Simulation summary

With r²SCAN, we obtain for a sheet of MoReS3Te in Pm (1 layer) a density of states within about 0.2 eV of the Fermi level of 0.623 states/eV per atom.
Calculations on the (001) surface of Pd7Cu4In in P-1 (19.8 Å film) with optPBE-vdW yield a density of states within about 0.2 eV of the Fermi level of 0.482 states/eV per atom.
Calculations on the (10-10) surface of BaCu2Al in P63/mmc (11.1 Å film) with HSEsol (remark: doubtful) yield a density of states within about 0.2 eV of the Fermi level of 0.353 states/eV per atom.
With HSE06, we obtain for a (100) film of Al2AuGaLa (~9 Å thick ({100} of the parent tetragonal lattice)) a density of states within about 0.2 eV of the Fermi level of 0.431 states/eV per atom.
Calculations on a (001) slab of CuNi2 in No. 141 (slab thickness = 15.7 Å) with HISS yield a density of states within about 0.2 eV of the Fermi level of 0.146 states/eV per atom and a largest spin moment on one atom of 0.933 μB.
Calculations on a (11-20) slab of AlC2Nb in No. 166 (slab thickness = 9.3 Å) with r²SCAN+SOC yield a density of states within about 0.2 eV of the Fermi level of 0.218 states/eV per atom.
Calculations on the (10-11) surface of Nb2W5 in R-3m (7.6 Å film) with rev-vdW-DF2 yield a density of states within about 0.2 eV of the Fermi level of 0.912 states/eV per atom.
With r²SCAN+D3(BJ)-ATM, we obtain for the (100) surface of Zr3As2 in Pnma (10.5 Å film) a density of states within about 0.2 eV of the Fermi level of 0.806 states/eV per atom.
Calculations on the (11-20) surface of AgCrTe2 in R-3m (3.9 Å film) with GGA-PBEsol (remark: doubtful) yield a density of states within about 0.2 eV of the Fermi level of 0.393 states/eV per atom.
With GGA-PBEsol, we obtain for NbTaW2 in No. 123 a density of states within about 0.2 eV of the Fermi level of 0.685 states/eV per atom, a mean Fermi velocity of 6.643 10⁵ m/s, a shear modulus (Hill average) of 81.78 GPa, a Young's modulus (Hill average) of 221.9 GPa, an elastic constant C11 of 392.2 GPa and an elastic constant C12 of 189.5 GPa.
Calculations on a (010) slab of B4CrW3 in No. 44 (slab thickness = 7.7 Å) with LDA yield a density of states within about 0.2 eV of the Fermi level of 0.664 states/eV per atom, a spin polarisation near the Fermi level of 7.70 % and a largest spin moment on one atom of 2.083 μB.
With r²SCAN, we obtain for a (001) slab of LaRhSn2 in No. 63 (slab thickness = 6.9 Å) a density of states within about 0.2 eV of the Fermi level of 0.693 states/eV per atom.
With HSE12, we obtain for a (10-10) slab of HfMnSb2 in No. 164 (slab thickness = 10.3 Å) a density of states within about 0.2 eV of the Fermi level of 0.291 states/eV per atom, a spin polarisation near the Fermi level of -1.80 % and a largest spin moment on one atom of 4.353 μB.
With r²SCAN, we obtain for a (110) slab of Mo4Ta5V in No. 123 (slab thickness = 9.0 Å) a density of states within about 0.2 eV of the Fermi level of 0.881 states/eV per atom.
With GGA-PBEsol, we obtain for N5ScZr4 in No. 87 a density of states within about 0.2 eV of the Fermi level of 0.277 states/eV per atom, a shear modulus (Hill average) of 168.2 GPa, a Young's modulus (Hill average) of 415.2 GPa, an elastic constant C11 of 522.4 GPa, an elastic constant C12 of 136.8 GPa and an elastic constant C13 of 115.9 GPa.
With LDA, we obtain for a sheet of Se10Ta4W in No. 8 (1 monolayer) a density of states within about 0.2 eV of the Fermi level of 0.506 states/eV per atom.